First-principles data

La1 Li1 Na1 Te4 Y1 (#10) | PBEsol (remark: doubtful) | electron band mass: 0.42 m_e
Cu2ZnPbSe4 (I-4), at 6 GPa | HSE06 (remark: doubtful) | calculated band gap: 0.20 eV
Cu2 O5 Sr3 (#71) | PBEsol | DOS within ~0.4 eV of EF: 0.195 states/eV per atom | modulus of rigidity (Hill average): 63.51 GPa | isotropic Young's modulus in the Voigt–Reuss–Hill (VRH) scheme: 160.4 GPa | VRH Poisson's ratio: 0.263 | isotropic aggregate VP: 5.884 km s⁻¹ | aggregate shear-wave velocity VS: 3.336 km s⁻¹
Al3 As2 Sb1 (#44) | LDA | electron band mass: 0.33 m_e